Calculations on an O vacancy in the near-interface region of a SiO2/Si3N4 heterostructure (0.2 Å from interface 1 on the amorphous Si3N4 side) with HISS (remark: one site in one model; a metastable level in HSE06; the glass itself may hold the carrier; the defect moves or rebonds away from this site; the same calculation in HSE06 missed its lab check) yield a transition level above valence band of amorphous Si3N4 (+2/+1) of 0.82 eV.